First-principles data

bilayer of MoSSe (S-Mo-Se from the bottom) on MoSSe (Se-Mo-S from the bottom) with its upper layer shifted 5/12 of the cell's long diagonal from AbA AbA stacking, under a vertical pressure of 4 GPa, sites lettered from the bottom, anions in capitals, AbA BcB is at 1/3 by r2SCAN+rVV10 (remark: not checked against measurements) -> ΔH relative to AbA BcB 21.32 meV per unit cell, vdW gap d_vdW (atomic plane to atomic plane) 2.783 Å, potential step ΔV (upper minus lower vacuum) -79.8 mV
WSSe bilayer, AbA AbA stacked, layers S-W-Se (lower) and Se-W-S (upper) counted from the bottom, P⊥ = 8 GPa, sites bottom → top, anions uppercase by DFT-LDA (remark: not checked against measurements) -> ΔH relative to AbA BcB 327.28 meV per unit cell, vdW gap d_vdW (atomic plane to atomic plane) 3.238 Å